DFT results

compound; symmetry; functional; cell volume per atom [Å3/atom]
CsIrS₂; #194; SOGGA11; 23
Hf3Nb5Ru4; I4/mmm; DFT-r2SCAN; 17
YTiO; #129; OFR2; 15
Ag₂CdSiSe₃Te; #8; DFT-r2SCAN; 27